Computed values

ZnLiAsO4 in I-4
functional: r2SCAN
density: 3.904 g/cm³
mean distance to the nearest neighbour: 1.780 Å
lattice constant a: 4.795 Å
lattice constant c: 7.817 Å
mean distance from the As site to its 4 nearest neighbours: 1.701 Å

TaHf2C2 in R-3m
functional: HSE06
lowest optical phonon at the zone centre (negative if imaginary): 56.83 cm⁻¹

BTO (BaTiO3) in Amm2, +1.5% [010]/[001] shear strain
functional: LDA+U
computed smallest direct gap: 3.044 eV
observed: unstrained BaTiO3 (tetragonal, P4mm): smallest direct gap = 3.05 eV (single crystal, 298 K, from k^2 extrapolation, optical absorption edge)

lead sesquioxide (Pb2O3) in R-3
functional: PBEsol
lattice constant a: 5.766 Å
density: 9.182 g/cm³
mean distance to the nearest neighbour: 2.212 Å
mean distance from Pb to its 3 nearest neighbours: 2.260 Å
observed: Pb2O3 (P21/c): density = 10.05 g/cm³ (298 K)

HgAu2Te2 in Pmmn
functional: PBEsol
remark: without LO-TO splitting
highest zone-center phonon: 148 cm⁻¹

Ru2BaSb2 in I4/mmm
functional: TM
formation energy: -0.5 eV per atom

Ti4C5 in I4/m
functional: r²SCAN+SOC
density of states within about 0.2 eV of the Fermi level: 0.352 states/eV per atom

Cr3Si in Fm-3m, -1.6% uniaxial strain along [001]
functional: SevenNet-0 (machine-learned potential)
lowest optical phonon at the zone centre (negative if imaginary): 60.41 cm⁻¹